Calculated properties

| compound | symmetry | functional | mean distance from the Ga site to its 6 nearest neighbours [Å] |
|---|---|---|---|
| monoclinic GaO₆V₂ | C2/m, no. 12 | r2SCAN | 2.065 |
| Y6ScGaN8 | P2/m | r2SCAN | 2.317 |
| monoclinic Au₂Ba₂GaLuTe₆ | C2/m, no. 12 | PBEsol | 2.869 |
| InGaCl6 | C2 | HSE06+D3 | 2.376 |
| monoclinic Ga₅Te₆ | C2/m, no. 12 | PBEsol | 2.862 |
| monoclinic AlGa₂N₄Y | C2/m, no. 12 | r2SCAN | 2.219 |